First-principles data

Task: estimate the DFT-PBEsol result for CrB-type scandium monosilicide (uniaxial ε_[010] = -3%, ε⊥ = 0).
Answer: computed band gap Eg 0.00 eV
Measurements on unstrained ScSi (Cmcm) find a band gap of 0 eV (metallic, no gap).

Q: What does MACE-MPA-0 (machine-learned potential) give for ordered Ba1.5Ca2.5Cd (P1, no. 1)?
A: The average volume per atom is 42.5 Å³ per atom.

Q: What does DFT (LDA) give for MoRu3 (P63/mmc)?
A: The average volume per atom is 13.5 Å³ per atom.

Task: estimate the hybrid DFT (HSE06) result for MoPb2 (I4/mcm, no. 140).
Answer: computed band gap Eg 0.00 eV

Task: estimate the DFT-PBEsol result for ordered CdS0.2Se0.8 (R3m, no. 160) (remark: without LO-TO splitting).
Answer: ω_max(Γ) 273 1/cm

Q: What does Hartree-Fock give for RbK5P2 (P3m1)?
A: The average volume per atom is 39.7 Å³ per atom.

Q: What does DFT (r2SCAN) give for InBAl2Sb4 (I-4)?
A: The harmonic mean of the directional hole effective masses is 0.149 m0.

Q: What does DFT (r2SCAN) give for AlBN2 (R3m, no. 160) (under 6 GPa)?
A: The dilatation ΔV/V is -2.167 %.

Task: estimate the DD-PBE0 result for LaTiTaO6 (P-31c, no. 163) ((0001) plane strained biaxially by +1%, remaining dimensions unchanged).
Answer: computed band gap Eg 5.68 eV

Q: What does PET-MAD-S 1.6+D3(BJ) (machine-learned potential) give for HgMg3S4 (R3m)?
A: The E_f is -1.35 eV atom⁻¹.

Q: What does hybrid DFT (HSE06) give for Cu2CdGeSe2S2 (P1, no. 1) (remark: doubtful: it includes the strain energy of another functional's geometry)?
A: The enthalpy of mixing ΔH_mix from the I-4 end members Cu2CdGeSe4 and Cu2CdGeS4 is 3.914 meV atom⁻¹.

Task: estimate the DFT (r2SCAN) result for ReRh2 (Cmcm, no. 63) (ε_biax = +2% in the (010) plane).
Answer: longest center-to-vertex distance in the Re coordination polyhedron 2.757 Å and lattice strain perpendicular to the (010) planes -1.300 %

Q: What does r2SCAN-L give for Sc3Ni2Zn (P4/mmm, no. 123) (ε_biax = +1.2% in the (100) plane)?
A: The average volume per atom is 16.8 Å³ per atom.

Q: What does hybrid DFT (HSE06) give for YLuO3 (Pnma, no. 62)?
A: The computed band gap Eg is 6.11 eV.

Task: estimate the DFT (r2SCAN) result for NbMoAl6 (P4/mmm, no. 123).
Answer: lattice parameter a 3.810 Å, cell length c 8.440 Å, theoretical density 4.755 g/cm3 and average nearest-neighbour interatomic distance 2.694 Å

Q: What does evGW0@PBEsol give for Li2SiS3 (Cmc21)?
A: The computed band gap Eg is 4.96 eV.

Q: What does DFT-PBEsol give for ordered Zr0.25Ti0.75B (Pmm2, no. 25)?
A: The lowest optical-branch frequency at the BZ center (negative for an imaginary mode) is 170.7 1/cm, the e-ph coupling constant is 0.418 and the electronic MFP λe (T = 300 K) is 4.005 nm.

Task: estimate the DFT (LDA) result for BeCdZn2Te4 (Cm, no. 8) (remark: doubtful: it includes the strain energy of another functional's geometry).
Answer: enthalpy of mixing ΔH_mix from the Cm end members BeZnTe2 and CdZnTe2 21.47 meV atom⁻¹

Task: estimate the DFT (r2SCAN) result for CrFe2ZnN (P4/mmm).
Answer: lowest optical-branch frequency at the BZ center (negative for an imaginary mode) 169.3 1/cm

Q: What does DFT (r2SCAN) give for Sc2CoPt3Ag2 (Fmmm, no. 69) (remark: doubtful: the cell and its end members may not have kept one structure)?
A: The enthalpy of mixing ΔH_mix from the P4/mmm end members ScPt2Ag and ScCo2Ag is 18.26 meV atom⁻¹.

Q: What does DFT-PBEsol give for PbZn3SSe3 (Cm, no. 8)?
A: The conduction-band effective mass is 0.26 m0.

Task: estimate the PBEsol+U+SOC result for BaSr2CoSi2O8 (P-3m1, no. 164).
Answer: net spin moment 0.21 μB per atom

Task: estimate the DFT (r2SCAN) result for HfTaAlC (P-6m2).
Answer: average volume per atom 15.2 Å³ per atom

Q: What does DFT (r2SCAN) give for ordered Ga0.5Al0.5N (Pmc2_1, no. 26) (ε_biax = -3% in the (001) plane)?
A: The lattice parameter a is 3.053 Å, the b is 5.279 Å, the cell length c is 5.170 Å, the theoretical density is 4.972 g/cm3, the average nearest-neighbour interatomic distance is 1.869 Å and the shortest N–neighbor distance in the first coordination shell is 1.853 Å.

Q: What does vdW-DF3-opt1 give for NiCuAl (Cmcm, no. 63) (ε_biax = -2.4% in the (010) plane)?
A: The average volume per atom is 11.3 Å³ per atom.

Q: What does DFT (LDA) give for GaSnSe3 (P-31m, no. 162) (ε_biax = +1.5% in the (0001) plane)?
A: The lowest optical-branch frequency at the BZ center (negative for an imaginary mode) is 36.80 1/cm.

Q: What does optB88-vdW give for Mg3IrNi2In3 (P-62m, no. 189)?
A: The average volume per atom is 17.5 Å³ per atom.

Task: estimate the DFT-PBEsol result for ScPO4 (Cmmm) (remark: without LO-TO splitting).
Answer: ω_max(Γ) 860 1/cm

Q: What does r2SCAN+D3(BJ) give for LaSbS2F2 (Pmn2_1, no. 31)?
A: The harmonic mean of the directional hole effective masses is 1.259 m0.

Task: estimate the hybrid DFT (HSE06) result for ordered Cd0.5Hg0.5S (R3m, no. 160) (under 3 GPa) (remark: without LO-TO splitting).
Answer: ω_max(Γ) 313 1/cm

Q: What does DFT (r2SCAN) give for MgHfAu2 (Fm-3m, no. 225) (in the unit cell of MgHfPd2)?
A: The average nearest-neighbour interatomic distance is 2.804 Å and the ⟨dNN⟩ (Au site, 8-fold coordination) is 2.804 Å.

Task: estimate the SevenNet-l3i5 (machine-learned potential) result for Pb3SnS4 (C2/m, no. 12).
Answer: average volume per atom 26.6 Å³ per atom